rev-vdW-DF2 gives ZrPt7Ge2 (space group I4/mmm) a density of electronic states g(E) within roughly 0.2 eV on either side of the Fermi level of 0.265 states/eV per atom. rSCAN gives ordered Sn0.125Si0.875C (space group Fmm2) (remark: doubtful: it includes the strain energy of another functional's geometry) a formation energy from the elements of -0.18 eV atom⁻¹. DFT-r2SCAN predicts that the V_Nb^× defect (site 1 of 2) in ordered Ta0.625Nb0.375C (space group P4/mmm) (32-atom cell, from the pure elements) (remark: doubtful) has a formation enthalpy of 3.99 eV. DFT-r2SCAN predicts that the Ag_Cd defect in CdGeN2 (space group I-42d) (25% Ag) has an a-axis length of 4.948 Å, a c of 8.484 Å, a ⟨dNN⟩ (dopant site, 4-fold coordination) of 2.277 Å and a per-atom volume change ΔV/V0 of -0.493 %. SG4 gives the Ca_Ta defect in rock-salt TaC (space group Fm-3m) (1 in 27) a density of electronic states g(E) within roughly 0.4 eV on either side of the Fermi level of 0.292 states/eV per atom. PET-OMat-S (machine-learned potential) gives HfTa5W6 (space group Immm) a bulk modulus K of 220 GPa. DFT-HSE06 gives a (11-20)-oriented Ge3Si2C surface (space group P3m1) (9.2 Å film) a calculated min. direct gap of 0.506 eV. r²SCAN+SOC gives a (11-20)-oriented AgCu6 surface (space group R-3) (10.2 Å film) (remark: doubtful: it includes the strain energy of another functional's geometry) an E_surf of 1.61 J/m2. TASK predicts that an isolated sheet of PtS2Cl2 (space group C2/m) (3 layers) has a valence band maximum below the vacuum level of 7.14 eV. optB88-vdW predicts that a thin film exposing the (001) face of Ti2NbGe6 (about 14 Å thick ({0001} on the underlying hexagonal axes), with Mo for the outermost Ti) has a density of electronic states g(E) within roughly 0.2 eV on either side of the Fermi level of 0.657 states/eV per atom. DFT (LDA) gives Ni3GeTe2 (space group P6_3/mmc) (remark: doubtful: it includes the strain energy of another functional's geometry) a formation energy from the elements of -0.31 eV atom⁻¹. rev-vdW-DF2 gives a (110)-oriented MgAg2Cu surface (space group Fm-3m) (11.1 Å film) (remark: doubtful: it includes the strain energy of another functional's geometry) an E_surf of 1.09 J/m2. SCAN+rVV10 gives a (11-20)-oriented LiVSe2 surface (space group R3m) (13.4 Å film) a calculated min. direct gap of 0.517 eV. DFT-r2SCAN predicts that Pb substituting for In (site 1 of 5) in In5Ga2P2As5 (space group Cm) (1 in 20) has an a-axis length of 7.292 Å, a b lattice parameter of 4.207 Å, a c of 24.15 Å, a ⟨dNN⟩ (dopant site, 4-fold coordination) of 2.697 Å and a per-atom volume change ΔV/V0 of 0.947 %. DFT-r2SCAN predicts that P substituting for Te (site 2 of 3) in Sc5Te8 (space group C2/m) (1 in 16) has a substitution energy E_sub of 1.81 eV. DFT-r2SCAN gives the Ga_Pb defect (site 1 of 6) in Pb6SSe2Te3 (space group P3m1) (1 in 18) (remark: doubtful: a missing or small moment may come from starting with too little spin, or none) a calculated largest gap near EF of 0.539 eV and a calculated electronic gap between occupied and empty levels of 0.000 eV. DFT-HSE06 predicts that the Cd_Ga defect (8-fold site) in SrLaGa2 (space group P-1) (1 in 16) has a density of electronic states g(E) within roughly 0.4 eV on either side of the Fermi level of 0.531 states/eV per atom. DFT-HSE06 gives the Ga_Si defect (next to 6 Ca and 3 Sr) in SrCaSi (space group P31m) (1 in 9) a total spin magnetic moment of the cell of 1 Bohr magnetons and a largest on-site spin moment of 0.046 Bohr magnetons. SCAN predicts that Hf3Zr4N7 (space group R3) has a density of electronic states g(E) within roughly 0.4 eV on either side of the Fermi level of 0.322 states/eV per atom. mBEEF predicts that Al2SiO5 (space group Pnnm) has a calculated largest gap near EF of 5.832 eV and a calculated electronic gap between occupied and empty levels of 5.832 eV. Experiment gives Al2SiO5 (Pnnm) a band gap of 9.2 eV (andalusite, 300 K, normal-incidence specular reflectance). DFT-r2SCAN predicts that the (11-20) surface of Ba2CaAu (space group R3m) (6.7 Å film) has a mean nearest-neighbour (NN) spacing of 3.277 Å, a vertical distance between the film's topmost and bottommost nuclei of 4.617 Å and a shortest interatomic contact of 2.918 Å. DFT-HSE06 gives Ti4Mo3 (space group C2/m) (remark: doubtful: it includes the strain energy of another functional's geometry) a formation energy from the elements of -0.07 eV atom⁻¹. DFT-r2SCAN predicts that SrCu2O3 (space group Pmmn) has a calculated electronic band gap of 0.00 eV. r²SCAN0 predicts that the S_As defect in CsKAs2P (space group Fmmm) (1 in 12) has a calculated electronic gap between occupied and empty levels of 1.320 eV, a total spin magnetic moment of the cell of 1 Bohr magnetons and a largest on-site spin moment of 0.142 Bohr magnetons. DFT-r2SCAN gives the V_Mg^× defect in MgCoF5 (space group C2/c) (28-atom cell) (remark: not the ground state) a total spin magnetic moment of the cell of 16 Bohr magnetons and a largest on-site spin moment of 3.343 Bohr magnetons. DFT-r2SCAN gives a (101)-oriented Cu2ZnI4 surface (space group I-42m) (10.6 Å film) an E_surf of 0.12 J/m2. r²SCAN+D3(BJ) predicts that the Te_I defect in SbSI (space group C2/m) (1 in 12) has a substitution energy E_sub of 1.68 eV. r²SCAN+rVV10 predicts that the V_Ir^× defect (site 2 of 2) in WRuIr2O8 (space group Cmm2) (24-atom cell) has a density of electronic states g(E) within roughly 0.4 eV on either side of the Fermi level of 0.435 states/eV per atom. vdW-DF-cx gives AuSnBi (space group F-43m) (remark: doubtful) a density of electronic states g(E) within roughly 0.2 eV on either side of the Fermi level of 0.398 states/eV per atom. MACE-MPA-0 (machine-learned potential) gives the V_Y^× defect (site 3 of 4) in Y5Ga3 (space group C2/m) (32-atom cell, Y-rich) a formation enthalpy of 2.41 eV. TM predicts that the Si_i^× defect in Sc3Si5 (space group P31m) (24-atom cell, Sc-rich) (remark: doubtful: it includes the strain energy of another functional's geometry) has a formation enthalpy of 2.59 eV. DFT-HSE06 predicts that Ga substituting for Sn in Ag6SnSb (space group P4/mmm) (1 in 4) has a density of electronic states g(E) within roughly 0.4 eV on either side of the Fermi level of 0.252 states/eV per atom.